First-principles data

ScInSn (space group P21/c) | DFT (r2SCAN) | mean Bader basin volume (Sc) 13.1 Å³ | mean Bader basin volume (In) 26.3 Å³ | mean Bader basin volume (Sn) 32.1 Å³
rhombohedral Ta3ScPb4O13 (space group R3m) | DFT (r2SCAN) | mean Bader basin volume (Pb) 22.0 Å³ | mean Bader basin volume (Sc) 8.5 Å³ | mean Bader basin volume (Ta) 9.0 Å³ | mean Bader basin volume (O) 13.6 Å³
orthorhombic FeTbC2 (space group Amm2) | DFT (r2SCAN) | mean Bader basin volume (Tb) 15.2 Å³ | mean Bader basin volume (Fe) 12.4 Å³ | mean Bader basin volume (C) 11.2 Å³
tetragonal Al2AgNaS4 (space group I-42m) | DFT (r2SCAN) | mean Bader basin volume (Na) 9.5 Å³ | mean Bader basin volume (Ag) 24.5 Å³ | mean Bader basin volume (Al) 5.3 Å³ | mean Bader basin volume (S) 32.5 Å³
Ba5Rh2O9 (space group P321) | DFT (r2SCAN) | mean Bader basin volume (Ba) 23.6 Å³ | mean Bader basin volume (Rh) 10.7 Å³ | mean Bader basin volume (O) 13.7 Å³
hexagonal TaKSi3O9 (space group P-6c2) | DFT (r2SCAN) | mean Bader basin volume (K) 21.3 Å³ | mean Bader basin volume (Ta) 8.8 Å³ | mean Bader basin volume (Si) 2.8 Å³ | mean Bader basin volume (O) 16.9 Å³
LaMoO4F (space group C2/m) | DFT (r2SCAN) | mean Bader basin volume (La) 18.1 Å³ | mean Bader basin volume (Mo) 11.4 Å³ | mean Bader basin volume (F) 17.7 Å³ | mean Bader basin volume (O) 18.1 Å³
orthorhombic LiO2 (space group Immm) | DFT (r2SCAN) | mean Bader basin volume (Li) 3.0 Å³ | mean Bader basin volume (O) 12.0 Å³